AgAlO2 in P63/mmc, Au substituting for Al, 1 in 8 by DFT-LDA -> energy of substitution 10.0 eV
wadsleyite (magnesium orthosilicate) in Imma, manganese atom occupying a magnesium lattice site (site 1 of 3), substitution level 1/8 by LDA+U -> calculated max. energy gap near EF 3.064 eV, calculated energy gap between occupied and unoccupied states 3.064 eV [measured: undoped Mg2SiO4 (forsterite, Pnma): band gap = 7.8 eV]
Ti2Bi in I4/mmm, Pb substituting for Bi, 1 in 10 by r²SCAN+SOC (remark: doubtful: it includes the strain energy of another functional's geometry) -> energy of substitution 0.2 eV
monoclinic Cr1 Ru2(100) surface in C2/m, 9.3 Å thin film by HSEsol -> work function φ 4.4 eV
CaSiN2 in Pna21, P substituting for N (site 1 of 2), 1 in 16 by GGA-PBEsol -> energy of substitution 2.4 eV
monoclinic Al3 Nb2(110) surface in C2/m, 9.7 Å thin film by r²SCAN -> ⟨dNN⟩ 2.679 angstrom, extent of the slab's atomic coordinates along the surface normal 8.751 angstrom, minimum atomic pair distance r_min 2.575 angstrom
TiCr3Te8 in R-3m, sheet, 1 layer by DFT-LDA -> work function φ 5.3 eV
tetragonal Al1 Ca2 O4 in I4/mmm, cadmium atom occupying an aluminum lattice site, substitution level 1/5 by HSE -> energy of substitution 6.5 eV
cubic Ca1 Fe3 O4 in Pm-3m by HSE (remark: doubtful: it includes the strain energy of another functional's geometry) -> formation energy -1.8 eV per atom
monoclinic H1 I1 O1 Pb1 in C2/m, neutral fluorine interstitial defect, calculated in a cell of 32 atoms by HSE -> calculated energy gap between occupied and unoccupied states 0.000 eV
tetragonal Nb2 Ni4 Si8 Ti1 Zr1 in I4mm by r²SCAN -> formation energy -0.6 eV per atom
filled skutterudite LaRu4As12 in Im-3, Ir substituting for Ru, 1 in 8 by GGA-PBEsol -> energy of substitution -0.8 eV
Sr2PtI, (010) film, about 9 Å thick (on the ordered crystal's own axes), with Br for the outermost I by r²SCAN -> DOS within ~0.2 eV of EF 0.424 states/eV per atom
α-thorium(IV) chloride(001) surface, 12.8 Å thin film by GGA-PBEsol -> EA 4.5 eV
tetragonal Ag2 Al1 in P4/nmm, platinum atom occupying a silver lattice site (next to 12 Ag), substitution level 1/16 by r²SCAN -> lattice parameter along the a axis 2.866 angstrom, c lattice constant 12.18 angstrom, average bond length at the dopant site (12 nearest neighbors) 2.884 angstrom, atomic volume change ΔΩ/Ω0 -0.846 %
hexagonal B1 Ga2 Mg3 Ru3 in P-62m by optB88-vdW -> DOS within ~0.4 eV of EF 0.545 states/eV per atom